DFT results

ωB97X-D3(BJ) predicts that an intermediate of the gas-phase ligand exchange Hf(N(CH3)2)4 + Al(CH3)2Cl → Hf(N(CH3)2)3Cl + Al(N(CH3)2)(CH3)2 (total spin 0, having both the existing and the new bonds) has a d(Hf–N) for the bond broken by the reaction of 2.25 Å, a Mayer bond order for the hafnium–nitrogen bond that undergoes cleavage in the reaction of 0.56, a d(Al–Cl) for the bond broken by the reaction of 2.26 Å, a Mayer bond order for the aluminum–chlorine bond that undergoes cleavage in the reaction of 0.70, a hafnium–chlorine distance for the bond that the reaction forms of 2.72 Å and a Hf-Cl Mayer bond order (bond formed by the reaction) of 0.43.
ωB97X-D3(BJ) gives the transition state of the gas-phase protolysis Hf(N(CH3)2)4 + CH3OH → Hf(N(CH3)2)3(CH3O) + HN(CH3)2 (via the spin-singlet route) a length of the Hf-N bond being cleaved of 2.21 Å, a Mayer bond order of the breaking Hf–N bond of 0.69, a length of the H-O bond being cleaved of 1.07 Å, a Mayer bond order of the breaking H–O bond of 0.67, a forming Hf–O bond length of 2.31 Å and a Mayer bond order (MBO) of the Hf–O bond being formed of 0.41.